wurtzite aluminum nitride (P63mc, no. 186), (Be_Al–V_N) defect complex, charge -1, spin 1/2, about Cs symmetry, nucleus: Al with 3 N at 1.90 to 1.91 Å, with the most spin | DD-PBE0 on HSE06 geometries (remark: the isotropic part lacks core polarization) | isotropic ²⁷Al hyperfine coupling a 449 MHz | axial ²⁷Al hyperfine coupling b (A∥ = a + 2b) 24.4 MHz